DFT results

2H-AlN by r2SCAN meta-GGA (remark: signs depend on the cell's orientation) → d15 -2.5 pC/N, d31 -2.1 pC/N, d33 5.0 pC/N; vs expt.: piezoelectric coefficient d15 3.6 pC/N, piezoelectric coefficient d31 -2 pC/N (hexagonal), piezoelectric coefficient d33 5.6 pC/N (wurtzite, converse effect, printed in pm/V)
MgAl2TeS6 [C2/c] by r2SCAN meta-GGA → F_vib(50 K) 45 meV atom⁻¹, F_vib(100 K) 42 meV atom⁻¹, F_vib(200 K) 28 meV atom⁻¹, F_vib(298 K) 4 meV atom⁻¹, F_vib(600 K) -109 meV atom⁻¹, F_vib(1000 K) -316 meV atom⁻¹